Calculated properties

| Formula | Case | Functional | Remark | Result |
|---|---|---|---|---|
| alpha-cristobalite SiO2 (101) surface carrying 4.9 × 10¹⁴ single silanols/cm² | band of the C-C stretch of CH3 bonded to C (the lower in wavenumber of 2 such; 3 modes per cell) at the reacting site after the step O-H* + Hf(OiPr)4 → O-Hf(OiPr)3* + iPrOH, 1.6 nm² cell | DFT (PBEsol) | another conformer than in r2SCAN+rVV10; the product may have lower forms | average interatomic distance in the bonds that stretch 1.518 Å |
| baddeleyite (zirconia) | C_O–N_O center, charge +1, at a 3-fold site of O, C1 symmetry, local vibrational mode: the only one, mainly a stretch of N-C | r2SCAN meta-GGA | its lab check passed, but had no case like this | harmonic vibrational frequency 1506 cm⁻¹; localised-mode wavenumber in the harmonic approximation for ¹⁵N rather than ¹⁴N on the defect's N site 1484 cm⁻¹; ω_harm (¹²C → ¹³C at the defect's C) 1473 cm⁻¹ |
| SiH2I adsorbed on Ni-terminated δ-Ni2Si(100) (axes b < a < c) precovered with 5.7 Cl per nm² | 1.05 nm² cell | rev-vdW-DF2 | this method missed its lab check on clean surfaces; a pose with a barely broken bond is lower; an adsorbed state may be short-lived | change in adsorption energy relative to the clean surface (positive = weaker binding) 0.52 eV |
| one boron atom introduced into the amorphous Ta36Si14N50 structure | mean over cells, without zero-point energy | r2SCAN meta-GGA | not checked against measurements; the glass itself settled at a site, which makes this unsure; a most stable site has a host atom moved to another place, and a lower one may have been missed; a learned potential made the glass | dissolution energy at the most stable site, per atom, with α-rhombohedral B as reference -0.41 eV |
| gaseous WF4(NH2) | name: amidotetrafluorotungsten | G0W0@ωB97X-D3(BJ)//ωB97X-D3(BJ) | not checked against measurements | IE of occupied level 7, numbered from the top with degenerate levels merged 15.9 eV; IE of occupied level 8, numbered from the top with degenerate levels merged 16.3 eV; IE of occupied level 9, numbered from the top with degenerate levels merged 16.5 eV; IE of occupied level 10, numbered from the top with degenerate levels merged 17.0 eV; IE of occupied level 11, numbered from the top with degenerate levels merged 17.9 eV; IE of occupied level 12, numbered from the top with degenerate levels merged 18.6 eV |
| bare (111)-oriented aluminum surface | O atom (in C6MoO5; bonded to C; one of 5 alike) of reacted Mo(CO)6 (split into C6MoO5 (on Al) and O (on Al)), coverage 0.91 per nm² | r2SCAN on r2SCAN+rVV10 geometries | other products may be lower | Bader charge on O in the ground state -1.17 e; QTAIM charge of O in the presence of the core hole, including the hole's charge -0.73 e; core-hole-induced increase in the adsorbate's Bader electron count (overestimates CT) 0.66; spread of the O 1s initial-state shifts across like atoms (highest minus lowest) 0.70 eV |
| La on Ta's site in a stack of amorphous Ta2O5 between TiN(001) electrodes with 5.2 more O per nm² | 2.9 Å from the electrode's outer plane at interface 1, at a site bonded to 1 N + 6 O, 8.6×10¹³ per cm² | r2SCAN meta-GGA | one site in one model | number of electrons the electrode gains from the defect, from Bader analysis -0.52; nearest-neighbor distance of the La atom, to O 2.310 Å; QTAIM atomic charge of La 2.20 e |
| 4-atom Ni nanocluster on a single-layer 1T-PtSe2 nanosheet | unreacted with the surface | r2SCAN+rVV10 | this method missed its lab check; rests on an intact structure that is metastable against reacting with the surface | relative energy of the upright or heaped isomer with respect to the flat-lying isomer -0.44 eV |